| compound | case | functional | remark | result |
|---|---|---|---|---|
| the reaction AlCl4* → AlCl3* + Cl* on Al/Ir-terminated IrAl(110) | - | harmonic transition-state theory on optB88-vdW//rev-vdW-DF2 | the same calculation in rev-vdW-DF2 missed its lab check on barriers; an earlier saddle may be higher | log10 of the rate constant of the forward reaction in s⁻¹ at 200 °C 9.3; log10 of the rate constant of the forward reaction in s⁻¹ at 300 °C 9.8; log10 of the rate constant of the forward reaction in s⁻¹ at 400 °C 10.3; log10 of the backward rate constant in site⁻¹ s⁻¹ at 300 °C and unit coverages 5.2 |
| diamond cubic Si | bismuth-carbon pair (Bi(Si)–C(i)), charge +1, Cs symmetry, local vibrational mode: the 3rd highest of 3, mostly of atoms other than the defect's C | DFT (r2SCAN) | - | kinetic energy fraction of the mode localized on a Si neighbor at 1.76 Å from the defect C 0.32; kinetic energy fraction of the mode localized on a Si neighbor at 1.81 Å from the defect C 0.29; kinetic energy fraction of the mode localized on a Si neighbor at 1.74 Å from the defect C 0.14 |
| isolated neutral Ta–Pt diatomic system | lowest state found, E(AB) − E(A) − E(B) | scalar-relativistic LDA | not checked against measurements | interaction energy ΔE_int at 1 Å 285.2 eV |
| gas-phase dissociative ionization e⁻ + BMe2(NSi2H6) → BMe(NSi2H6)⁺ + CH3 + 2 e⁻ | - | B2GP-PLYP-D3(BJ)//ωB97X-D3(BJ) | not checked against measurements | thermochemical threshold at 0 K 9.61 eV |